First-principles data

We ran DFT-LDA on rhombohedral NaZnSeH (space group R-3m, No. 166) and found that its conduction-band effective mass is 0.18 m0.
When rhombohedral BaB2PbO6 (space group R-3, No. 148) is calculated with DFT (r2SCAN), the ΔHf is -2.4 eV/atom.
We ran DD-r2SCANH on triclinic C16H8N2 (space group P-1, No. 2) (at 1 GPa) and found that its computed direct gap Eg,dir is 2.846 eV.
When Bi8Te3 (space group R-3m) (-1% biaxial strain in the (0001) plane) is calculated with hybrid DFT (HSE06), the computed Eg is 0.0 eV.
When tetragonal Mo-Co-Ni compound MoCo2Ni (space group P4/mmm, No. 123) is calculated with MS1, the ΔHf is 0.1 eV/atom.
We ran HSEsol on tetragonal zircon BiVO4 (space group I41/amd) (+2.25% uniaxial strain along [001]) and found that its computed direct gap Eg,dir is 3.758 eV.
We ran DFT (PBEsol) on monoclinic Mn-Rh-Cu compound MnRh2Cu6 (space group C2/m, No. 12) and found that its average Cu-site bond length (12 nearest neighbors) is 2.565 Å.
When Sr2Bi2O7 (space group C2/m) is calculated with DFT (PBEsol), the conduction-band effective mass is 0.44 m0.
We ran HSE06+D3 on monoclinic C5FeO5 (space group C2/c, No. 15) (+2.4% biaxial strain in the (100) plane, other dimensions held) and found that its avg. NN distance rNN is 1.203 Å, its shortest C nearest-neighbour distance is 1.141 Å and its distance from carbon to the furthest atom in its first coordination sphere is 1.147 Å.
When tetragonal Nb-Au compound NbAu4 (space group I4/m, No. 87) is calculated with DFT (r2SCAN), the compression modulus is 174 GPa.
We ran DFT (PBEsol) on RuP4 (space group C2221) and found that its harmonic mean of the directional hole effective masses is 0.352 m0, its Voigt–Reuss–Hill shear modulus is 111.1 GPa, its VRH Young's modulus is 271.9 GPa, its Poisson's ratio (Voigt–Reuss–Hill average) is 0.224 and its speed of sound (longitudinal, polycrystalline) is 7.978 km/s.
When tetragonal MgBeSi2P4 (space group I-4, No. 82) is calculated with MS0, the harmonic mean of the directional hole effective masses is 0.449 m0.